Calculations on Tl2Mn(H2P2O7)2(O2) (C2/m) with r2SCAN+U yield a volume of 13.3 Å³/atom.
With r2SCAN+rVV10, we obtain for defect chalcopyrite ZnAl2Te4 a formation energy from the elements of -0.55 eV per atom.